Calculated properties

According to GGA-PBEsol, the (001) surface of HfZr2 (space group Cmcm) (7.6 Å film) has a DOS within ~0.2 eV of E_F of 1.601 states/eV per atom.
According to vdW-DF-C09, a Ca₂Cu₄Ga₂La(110) slab (space group C2/m, no. 12) (7.8 Å slab) has a DOS within ~0.2 eV of E_F of 0.666 states/eV per atom.
At the HSEsol level, a CoY₂Zn(110) slab (space group P4/mmm, no. 123) (7.2 Å slab) (remark: doubtful) shows a DOS within ~0.2 eV of E_F of 0.639 states/eV per atom.
According to HSE12s, a Fe₅Si(112̄0) slab (space group P3̄m1, no. 164) (5.9 Å slab) has a DOS within ~0.2 eV of E_F of 0.262 states/eV per atom, a spin polarization P close to the Fermi level of 10.04 % and a largest on-site spin moment of 3.192 Bohr magnetons.
According to r2SCAN+rVV10, a D023 Ag₃Mg(100) slab (10.2 Å slab) (remark: doubtful) has a DOS within ~0.2 eV of E_F of 0.361 states/eV per atom.
At the GGA-PBEsol level, a Bi₂InTi₅(101) slab (space group I4/mcm, no. 140) (12.0 Å slab) shows a DOS within ~0.2 eV of E_F of 1.237 states/eV per atom.
At the mBEEF level, the (101) surface of NbRu3Ge2 (space group P4/mmm) (8.6 Å film) shows a DOS within ~0.2 eV of E_F of 0.542 states/eV per atom.
At the BLYP level, Ti3FeIr2 (space group P4/mmm) shows a DOS within ~0.2 eV of E_F of 0.814 states/eV per atom.